Computed values

According to PBEsol, InAl₄SbAs₄ (Imm2, orthorhombic) (biaxial ε∥ = +1.5%, (001) plane) has a cell volume per atom of 25.4 Å³ per atom.
At the TPSS level, cubic perovskite strontium ferrate(IV) (Pm3̄m, cubic) shows a cell volume per atom of 11.2 Å³ per atom.
According to PBEsol, Ir₂SnGeTe₈ (P1̄, triclinic) has a cell volume per atom of 26.2 Å³ per atom.
At the HSE06 level, Mg₂Zn₂SnPbO₈ (C2/m, monoclinic) shows a cell volume per atom of 11.8 Å³ per atom.
At the LDA level, RbCdBiI₆ (P312, trigonal) (pressurized to 3 GPa) shows a cell volume per atom of 37.4 Å³ per atom.
According to r2SCAN+rVV10, KBa₂AsO₅ (Immm, orthorhombic) has a cell volume per atom of 15.9 Å³ per atom.
At the SevenNet-l3i5 (machine-learned potential) level, GaFeN8 (P-1) shows a cell volume per atom of 7.6 Å³ per atom.
According to MS2, RuGa2 (Fddd) (at 4.5 GPa) has a cell volume per atom of 13.5 Å³ per atom.